DFT results

crystal	symmetry	case	functional	remark	result
TaN	P-62m	Ar migration by the interstitial mechanism, on the way Ar takes a site of N and pushes that atom out, at the highest saddle for diffusion in three dimensions, Ar next to 4 Ta and 6 N, host N displaced off the lattice sites	DFT-r2SCAN	-	energy quantum of the softest of the three localised argon vibrations with the host held fixed 41 meV; energy quantum of the second-highest of the three localised argon vibrations with the host held fixed 49 meV; highest vibrational mode energy ħω of Ar (host atoms fixed) 57 meV
TiO2 (anatase, 16 f.u.) with Zn on 1 of the Ti sites and F on 2 of the O sites	-	lowest-energy configuration in the search, zero-stress geometry, symmetry P-4m2, a ≤ b along the parent anatase axes	DFT-PBEsol	the same calculation in r2SCAN+rVV10 missed its lab check	wavenumber of the soft transverse optical phonon polarised along a 152 1/cm; soft-mode frequency (E ∥ b) 152 1/cm; soft-mode frequency ω_s in the c direction 323 1/cm; Δε_soft/ε_ion along a 0.12; relative contribution of the soft mode to the lattice dielectric constant along b 0.12; ratio of the soft-mode dielectric strength to the ionic permittivity along c 0.64
bare Ge(100), with buckled dimers (p(2×2))	-	S atom (bonded to H and C, and to Ge of the surface) of intact adsorbed BuSH, coverage 0.78 per nm²	PBEsol ΔSCF on r2SCAN+rVV10 geometries	its lab check passed, but had no case like this; less sure, as electrons probably drifted into a level that the hole pulls down	binding energy E_b of the sulfur 2p3/2 level with respect to the vacuum level of the surface without adsorbates (calibrated to one measured line) 168.86 eV
CoSi2	Fm-3m	interstitial V	RPBE on r2SCAN geometries	not checked against measurements	heat of solution of V from bulk vanadium -0.81 eV
antiferrodistortive SrTiO3	-	Mn substituting for Ti, charge -1, spin 2, about C1 symmetry, nucleus: Ti with 6 O at 1.80 to 2.05 Å, 3.89 Å from the atom with the most spin	PBEsol on HSE06 geometries	some of the distortion may be the host's own	atomic spin population (Voronoi partitioning) 0.043 electrons
Cu	Fm-3m, #225	pair of substitutional Zr and Cl atoms on the Cu sublattice, 108 atoms in the defect-free supercell	DFT-r2SCAN	not checked against measurements; only an order of magnitude, with no vibrational entropy	common logarithm of the equilibrium pair formation constant at 100 °C (pairs over the product of unbound solutes, each normalised per host atom, at infinite dilution) 5.8; common logarithm of the equilibrium pair formation constant at 400 °C (pairs over the product of unbound solutes, each normalised per host atom, at infinite dilution) 3.7
amorphous 1:4:1 indium-gallium-zinc oxide	-	In atom (bonded to 6 O at 2.12 to 2.31 Å), defect-free quenched configuration #6	HSE06 on r2SCAN geometries	such values missed their lab check, which had only other elements; a learned potential made the glass	¹¹⁵In quadrupole coupling C_Q (eQV_zz/h) -138 MHz
θ-Al2O3	C2/m	Hf on Al's site next to Mg on Al's site, in its lowest form at each charge	DFT-r2SCAN	the supercell may bias an open shell's anisotropy; not checked against measurements	lowest principal elastic dipole moment at charge -1 and E_F = E_v (positive sign: defect expands the lattice) 15.3 eV; intermediate principal component of the defect elastic dipole in charge state -1, Fermi energy at the valence-band maximum, positive for a defect that expands the host 21.3 eV; elastic dipole tensor, max. principal value (q = -1, E_F at VBM, > 0 for expansion) 26.8 eV